Compound; Symmetry; Theory; Result
orthorhombic Cs2KAlP2; Ibam; r2SCAN + SOC; "valence spin splitting 0.00 meV; valence spin splitting coefficient α 0.00 eV Å; conduction spin splitting 0.00 meV; conduction spin splitting coefficient α 0.00 eV Å"
triclinic C10H9NO6Zn; P-1; r2SCAN + SOC; "valence spin splitting 0.00 meV; valence spin splitting coefficient α 0.00 eV Å; conduction spin splitting 0.00 meV; conduction spin splitting coefficient α 0.00 eV Å"
RbKSnBr4; I4mm; r2SCAN + SOC; "valence spin splitting 0.00 meV; valence spin splitting coefficient α 0.23 eV Å; conduction spin splitting 0.00 meV; conduction spin splitting coefficient α 0.34 eV Å"
cubic Mg31ZnO32; Pm-3m; r2SCAN + SOC; "valence spin splitting 0.00 meV; valence spin splitting coefficient α 0.00 eV Å; conduction spin splitting 0.00 meV; conduction spin splitting coefficient α 0.00 eV Å"
tetragonal Ca4Ti3O10; I4/mmm; r2SCAN + SOC; "valence spin splitting 0.00 meV; valence spin splitting coefficient α 0.00 eV Å; conduction spin splitting 0.00 meV; conduction spin splitting coefficient α 0.00 eV Å"
LaYSe3; Pmmn; r2SCAN + SOC; "valence spin splitting 0.00 meV; valence spin splitting coefficient α 0.00 eV Å; conduction spin splitting 0.00 meV; conduction spin splitting coefficient α 0.00 eV Å"
Y3Ga5SiO14; P3; r2SCAN + SOC; "valence spin splitting 1 meV; conduction spin splitting 0.00 meV"
monoclinic Sr2(PO4)I; P2_1/c; r2SCAN + SOC; "valence spin splitting 0.00 meV; valence spin splitting coefficient α 0.00 eV Å; conduction spin splitting 0.00 meV; conduction spin splitting coefficient α 0.00 eV Å"